First-principles data

- cubic yttrium oxide, silicon replacing yttrium complexed with a native oxygen interstitial (Si_Y–O_i), charge -1, on the Y site with 6 O at 2.25 to 2.33 Å, atom: Y with 7 O at 2.23 to 2.77 Å, 2.3 Å from the defect: HSE06 ΔSCF on r2SCAN geometries (remark: such values missed their lab check, which had only other elements) Y 3d binding energy shift with respect to the corresponding site in the pristine bulk 0.10 eV, Y 3d core-level shift with respect to the site-averaged pristine bulk value 0.07 eV
- monoclinic HZO (space group No. 7), yttrium replacing zirconium complexed with an oxygen monovacancy (YZr–VO), polar orthorhombic phase, Hf and Zr in alternate (001) planes, charge +1, on the O site with 2 Zr at 2.04 to 2.16 Å and 1 Hf at 2.13 Å, atom: Y with 7 O at 2.18 to 2.87 Å, part of the defect: PBEsol ΔSCF on r2SCAN geometries (remark: such values missed their lab check, which had only other elements) Y 3d core-level shift with respect to Y_Hf in the -1 charge state 0.83 eV